Simulation summary

DFT-HSE06 run on Mg-Sc compound Mg7Sc [No. 139], neutral Sc monovacancy, cell size N_atoms = 72 finished: density of states N(E) averaged over approximately EF ± 0.4 eV = 0.447 states/eV per atom
r2SCAN+D3(BJ)-ATM run on A15 AlMo3, Mo-site Ga, 1/24 substitution finished: density of states N(E) averaged over approximately EF ± 0.4 eV = 0.478 states/eV per atom
DFT-PBEsol run on Mn-Fe-Ni compound Mn2FeNi [No. 123], Fe-site Cu, 1/8 substitution finished: density of states N(E) averaged over approximately EF ± 0.4 eV = 1.112 states/eV per atom, spin polarization near EF = 24.41 %, total spin magnetic moment of the cell = 58.77 Bohr magnetons, largest local spin magnetic moment μ_spin = 2.860 Bohr magnetons
DFT-HSE06 run on Ni5Al3 [Cmmm], Au substituting for Ni (next to 6 Al and 6 Ni), 1 in 20 finished: density of states N(E) averaged over approximately EF ± 0.4 eV = 0.317 states/eV per atom
r2SCAN-L run on barium magnesium gold silicide (Ba2MgAu6Si) [No. 166] finished: density of states N(E) averaged over approximately EF ± 0.4 eV = 0.403 states/eV per atom
DFT-PBEsol run on Sr-Au-Zn-Ga compound SrAu2ZnGa [No. 119] finished: density of states N(E) averaged over approximately EF ± 0.4 eV = 0.460 states/eV per atom
WC run on Al2Ba3GeSi [No. 15] finished: density of states N(E) averaged over approximately EF ± 0.4 eV = 0.520 states/eV per atom
DFT-HSE06 run on TaNb4VC3 [P1], neutral C vacancy (next to 4 Nb and 2 Ta), 36-atom cell finished: density of states N(E) averaged over approximately EF ± 0.4 eV = 0.341 states/eV per atom
DFT-PBEsol run on lanthanum zinc aluminum silicide (La2Zn4Al3Si) [No. 115] finished: density of states N(E) averaged over approximately EF ± 0.4 eV = 0.293 states/eV per atom
DFT (LDA) run on YScZnIn [F-43m], neutral In vacancy, 32-atom cell finished: density of states N(E) averaged over approximately EF ± 0.4 eV = 0.880 states/eV per atom
DFT-HSE06 run on Au-Cu compound Au6Cu [No. 123] finished: density of states N(E) averaged over approximately EF ± 0.4 eV = 0.215 states/eV per atom
optB86b-vdW run on V-Pd-Ni-Ag compound V6Pd3NiAg2 [No. 12] finished: density of states N(E) averaged over approximately EF ± 0.4 eV = 1.070 states/eV per atom